Computed values

compound, space group, system, method, remark, result
SiH, P-3m1, "sheet, 3 layers", DFT (LDA), -, electron affinity χ 3.29 eV
ordered InSe0.75S0.25, Cm, "nanosheet, 1L", PBEsol+D3(BJ), doubtful, electron affinity χ 4.49 eV
B3P2N, Cmc21, -, GFN1-xTB (tight binding), -, volume 9.6 Å^3/atom
FeSi-type ruthenium monosilicide, -, "neutral H at an interstitial site (H_i), 32-atom cell, Si-rich growth conditions", optB86b-vdW, doubtful: it includes the strain energy of another functional's geometry, E_f 0.91 eV
Ta3Ga2, P4/mbm, -, DFT-PBEsol, -, volume 16.4 Å^3/atom
(10-10)-oriented PbCdSSe surface, P63mc, film thickness 7.1 Å, HSE06@PBE, -, calculated lowest direct bandgap 2.323 eV
tantalum hemicarbide, -, "thin (10-10)-oriented layer, about 8 Å thick, with vanadium in place of the outermost tantalum", DFT-PBEsol, -, magnetic moment per atom 0.31 Bohr magnetons per atom
(11-20)-oriented Be3ZnS2Te2 surface, R3m, film thickness 5.8 Å, DFT-HSE06, -, calculated lowest direct bandgap 2.399 eV
2H-molybdenum disulfide, -, "Al at the Mo position (Al_Mo), 1 out of 8", rVV10, -, substitution energy 2.88 eV
ordered Ge0.5Si0.5O2, C2221, -, DFT-PBEsol, -, length of lattice vector a 7.072 angstrom; length of lattice vector b 7.077 angstrom; c 7.011 angstrom
ordered SnS1.5Se0.5, Cm, "nanosheet, 2 monolayers", PBE+D3(BJ), doubtful, conduction-band effective mass 0.38 m0
(11-20)-oriented ordered Hg0.5Zn0.5Se0.5Te0.5 surface, P3m1, film thickness 6.5 Å, vdW-DF-cx, -, VBM depth below vacuum 5.59 eV